Task: estimate the DFT-LDA result for O-deficient orthorhombic Pca2_1 Hf0.5Zr0.5O2 with uncompensated vacancies on 1.56% of the O sites ((001) film at 0% biaxial strain, one quasi-random Hf16Zr16O63 cell, single domain, axis 1 the long one and 3 along the polarization as counted from fluorite) (remark: not checked against measurements).
Answer: clamped-film piezoelectric coefficient d33,f along the film normal -4.92 pm/V

Task: estimate the PBE0-D3(BJ)//ωB97X-D3(BJ) result for the gas-phase dissociation GaBr3(CO) → GaBr2(CO) + Br (remark: not checked against measurements).
Answer: D_0 3.58 eV

Task: estimate the r²SCAN+rVV10 on rescaled rev-vdW-DF2 geometries result for C in place of one Ir atom in the top plane of the stepped Ir(211) surface (C relaxes off the site) (remark: the same calculation in rev-vdW-DF2 missed its lab check on pure metals).
Answer: C-on-Ir formation energy E_form (chemical potentials: gas-phase CH4 − 2 H2 for C, elemental solid for Ir) 1.85 eV and ΔE_seg (this site minus the equivalent site at 4.6 Å depth) -2.61 eV

Task: estimate the LAK on r²SCAN geometries result for an O atom (bonded to 1 In and 3 Zn; 3.01 Å from the defect) at an O vacancy holding one H (charge +1; as H on metal; the missing O was bonded to 3 In; nearest metals In at 2.0 Å, In at 2.3 Å, In at 2.5 Å, Zn at 3.6 Å and In at 3.7 Å) in amorphous oxide with a metal composition of In:Ga:Zn = 3:1:2 (remark: such values missed their lab check; a learned potential made the glass; the sign means little, as η is near 1).
Answer: C_Q (e²qQ/h) of ¹⁷O -1.73 MHz

Q: What does RPBE//rev-vdW-DF2 give for MoO(OH) on Mo(110) (remark: the same calculation in rev-vdW-DF2 missed its lab check)?
A: The formation energy with Mo(s), H2O(g) and H2(g) as reference states is -1.04 eV.

Q: What does r²SCAN+rVV10 give for a surface Si atom (bonded to H and 2 Ge, and to O of the adsorbate; 0.3 Å above the adsorbate-free surface's top heavy atom) beside adsorbed atomic O on (100)-oriented Si0.5Ge0.5 in the 2×1 dimer reconstruction with one chemisorbed H at every dimer atom (coverage 0.82 per nm²) (remark: one random arrangement of the alloy; a bond of the surface opens)?
A: The interatomic distance between bonded Si and H atoms is 1.49 Å, the shortest Si-Ge bond distance is 2.37 Å, the longest Si–Ge bond length is 2.44 Å and the Si(surface)-O(adsorbate) bond distance is 1.64 Å.

Q: What does PBE0-D3(BJ)//ωB97X-D3(BJ) give for the gas-phase DEA channel Ru(CO)3(PF3) + e⁻ → Ru(CO)3 + PF3⁻ (remark: not checked against measurements)?
A: The minimum energy thermochemically required for the reaction at 0 K is 1.96 eV.

Task: estimate the PBEsol + spin-orbit coupling + Landauer transport result for the Σ5 (001) twist grain boundary in bcc Ta (remark: the same calculation in r2SCAN missed its lab check).
Answer: RA product 1.19 fΩ m², ⟨R⟩, average electron reflection probability 68.2 % and Landauer conductance per unit cross-sectional area 0.5728 ×10¹⁵ S/m²

Task: estimate the ωB97X-D3(BJ) result for gaseous LaH2(NH2) (name: amidodihydridolanthanum).
Answer: net Hirshfeld charge on the La atom 0.87 e, partial charge (Hirshfeld) per terminal H on the central La -0.29 e and Hirshfeld charge on the NH2 ligand -0.28 e

Q: What does HSE06 on r²SCAN geometries give for an O atom (bonded to 1 In and 2 Ga at 1.88 to 2.16 Å) in amorphous In-Ga-Zn oxide (In:Ga:Zn = 2:2:1) (defect-free, quenched sample 8) (remark: such values missed their lab check; a learned potential made the glass)?
A: The C_Q (e²qQ/h) of ¹⁷O is 5.13 MHz.

Q: What does hybrid DFT (HSE06) give for a Li_Ga center in monoclinic gallia (in its lowest form at each charge) (remark: the supercell may bias an open shell's anisotropy; not checked against measurements)?
A: The rate of change of the formation energy with equibiaxial tensile strain in (001), charge -1, Fermi level at the top of the valence band is -17 meV/% and the strain derivative of the defect formation energy under uniaxial tension along [100], charge state -1, Fermi level at the VBM is -6 meV/%.

Task: estimate the HSE06 on r²SCAN geometries result for a Zn atom (bonded to 4 O; to 5 O without the defect; 3.99 Å from the defect) at an O vacancy (charge +2; the missing O was bonded to 1 In and 2 Ga; nearest metals Ga at 2.1 Å, In at 2.4 Å, Ga at 2.5 Å, Ga at 3.2 Å and Ga at 3.4 Å) in amorphous oxide with a metal composition of In:Ga:Zn = 1:2:1 (remark: such values missed their lab check; a learned potential made the glass; the sign means little, as η is near 1).
Answer: ⁶⁷Zn quadrupolar coupling constant C_Q -18.9 MHz

Task: estimate the r²SCAN on r²SCAN+rVV10 geometries result for a surface Al atom (bonded to H and 3 O; 0.6 Å above the adsorbate-free surface's top heavy atom) beside reacted SiH3(NEt2) (split into C4H12NSi (on Al and O) and H (on Al)) on bare (0001) surface of α-Al2O3 (coverage 0.73 per nm²) (remark: other products may be lower).
Answer: net Bader charge of the aluminum atom in the ground state 2.42 e and atoms-in-molecules (AIM) charge on Al with the core vacancy present and its charge counted 2.76 e

Task: estimate the HSE06 on r²SCAN+rVV10 geometries result for antipolar orthorhombic (Pbca) Hf0.5Zr0.5O2 with Y on 6.25% of the cation sites, Ce on 3.12% of the cation sites and compensating vacancies on 1.56% of the O sites (stress-free, one quasi-random Zr15Hf14Y2CeO63 cell) (remark: not checked against measurements).
Answer: highest occupied energy level vs. that of the polar Pca2_1 polymorph, aligned on the anions -0.09 eV and ΔEC relative to the polar Pca21 phase (aligned at the anions) -0.05 eV

Task: estimate the DLPNO-CCSD(T)/CBS//B3LYP-D4 plus ωB97M-V/SMD solvation result for aq. ClO⁻ oxidation of SiH2(SiH3)-SiH3 (Si-Si bond, Si cluster model) (3 further explicit waters, etchant at 1 mol/L, multistep oxidation) (remark: this method missed its lab check).
Answer: activation free energy at 25 °C (largest rise from the reactants or any earlier minimum) 63.4 kJ mol⁻¹ and lg(k/s⁻¹) per bond from Eyring theory at 25 °C and c(etchant) = 1 mol/L 1.7

Task: estimate the r²SCAN+rVV10 on rev-vdW-DF2 geometries result for one Y atom on free-standing monolayer 1H-TaS2 with one S vacancy in the upper face (remark: not checked against measurements; noisy, as this method makes the sheet falsely magnetic).
Answer: ΔE‡ for downward passage through the sheet, relative to the landing site on the upper face 3.41 eV and penetration barrier from below, relative to the landing site 3.40 eV

Q: What does ωB97M-V//ωB97X-D3(BJ) give for the gas-phase dissociative electron attachment e⁻ + NH2OH → H2NO⁻ + H (parent molecule: hydroxylamine) (remark: not checked against measurements)?
A: The minimum energy thermochemically required for the reaction at 0 K is 3.07 eV.

Task: estimate the harmonic transition-state theory on RPBE//rev-vdW-DF2 result for the reaction Al(CH3CH(CH2)CH3)* + H* → Al* + CH3CH(CH3)CH3* on Al-terminated Al3Ti(110).
Answer: 200 °C forward rate constant per site at unit coverages, log10(k/s⁻¹) -4.2, 300 °C forward rate constant per site at unit coverages, log10(k/s⁻¹) -1.1, 400 °C forward rate constant per site at unit coverages, log10(k/s⁻¹) 1.0 and log10 of the site-normalized backward rate constant in s⁻¹ at unit coverages, 300 °C -3.7

Q: What does optB88-vdW//rev-vdW-DF2 give for CH3C(CH)CH3(ads) → CH3C(CH)CH2(ads) + H(ads) on hexagonal MoSi2(10-11) (Si termination) (remark: the same calculation in rev-vdW-DF2 missed its lab check; the barrier may be too low, as DFT didn't follow the whole path)?
A: The barrier height from the adsorbed reactant to the transition state is 1.10 eV.

Q: What does DFT (r2SCAN) give for (Li, Ga)-codoped w-ZnO with Li on 4.17% and Ga on 4.17% of cation sites (stress-free, one quasi-random Zn44Li2Ga2O48 cell, uniform polarization reversal through the layered hexagonal structure) (remark: the same calculation in r2SCAN+rVV10 missed its lab check; real films switch at far lower fields)?
A: The ideal coercive field from the steepest point of the switching energy profile, forward is 18.3 MV/cm and the intrinsic coercive field from max. dE/dP along the path, backward switching is 17.9 MV/cm.

Q: What does DFT (PBEsol) give for polar Pca2₁ ZrO2 containing Er on 6.25% of cation sites together with compensating O-site vacancies on 1.56% of O sites ((111) film at -2% biaxial strain, one quasi-random Zr30Er2O63 cell) (remark: not checked against measurements)?
A: The lattice parameter a is 5.215 Å, the b-axis length is 5.032 Å and the c-axis lattice parameter is 5.078 Å.

Task: estimate the HSE06 (relaxed in HSE06) + transition-state theory with r²SCAN prefactors result for interstitial H in amorphous InGaZnO4 (cooled at 270 K/ps) (168-atom sample no. 4) (remark: a learned potential made the glass; the activation energy is too high, to judge by measurements; the highest saddle's energy is only estimated).
Answer: defect diffusivity at 100 °C in charge state +1, as log10(D in cm²/s) -20.8, defect diffusivity at 200 °C in charge state +1, as log10(D in cm²/s) -16.8, defect diffusivity at 300 °C in charge state +1, as log10(D in cm²/s) -14.2 and defect diffusivity at 400 °C in charge state +1, as log10(D in cm²/s) -12.3

Task: estimate the binary-encounter-Bethe (BEB) theory on Hartree-Fock orbitals with an ωB97M-V threshold result for gaseous GaMe2(CF3) (name: dimethyl(trifluoromethyl)gallium) (remark: not checked against measurements).
Answer: total electron-impact ionization cross section at 12 eV 0.219 Å², total electron-impact ionization cross section at 15 eV 0.767 Å², total electron-impact ionization cross section at 20 eV 2.89 Å², total electron-impact ionization cross section at 30 eV 6.83 Å², total electron-impact ionization cross section at 50 eV 10.8 Å² and total electron-impact ionization cross section at 70 eV 12.2 Å²

Task: estimate the r²SCAN+rVV10 result for the reaction [C6H5N]H* + SiH(NMe2)3 → [C6H5N]SiH(NMe2)2* + HNMe2 (SiH(NMe2)3 = tris(dimethylamino)silane) at a full inhibitor layer of aniline (bound by aniline → C6H6N* + ½ H2; 1.9 per nm²) on bare Ru(0001) (1.57 nm² cell) (remark: not checked against measurements).
Answer: apparent activation energy relative to the separated reactants 0.14 eV and ΔE‡ (from the adsorbed state) 1.12 eV